1. Ba2MgO3 (space group C2/c), (0 0 1) face, 18.7 Å thick: HISS calculated lowest direct band-gap energy E_dir 4.441 eV
2. KNa2P (space group Pmmn): HSE06 calculated lowest direct band-gap energy E_dir 0.864 eV
3. SrGeF6 (space group Fm-3m), (0 0 1) face, 12.6 Å thick: WC calculated lowest direct band-gap energy E_dir 5.746 eV
4. BaSbO2Cl (space group Cmcm): EV93 calculated lowest direct band-gap energy E_dir 3.317 eV
5. CuInTe2 (space group Pmn2_1), (1 0 0) face, 11.0 Å thick: HSE06 calculated lowest direct band-gap energy E_dir 1.268 eV [measured: CuInTe2 (chalcopyrite, I-42d): band gap 0.94 eV (single crystal, 1.1e+17 carriers per cm³, 300 K, p-type, as-grown with slight In excess, optical absorption)]
6. Ca2Zn2SiGe (space group P-6m2), (11-20) face, 8.4 Å thick: HSEsol calculated lowest direct band-gap energy E_dir 0.681 eV
7. Cs2Ga2As2O, (110) film, about 8 Å thick (on the ordered crystal's own axes), with K for the outermost Cs: HSE06 calculated lowest direct band-gap energy E_dir 2.013 eV
8. ZnSiO3 (space group Pnc2), (0 1 0) face, 7.2 Å thick: r2SCAN calculated lowest direct band-gap energy E_dir 3.444 eV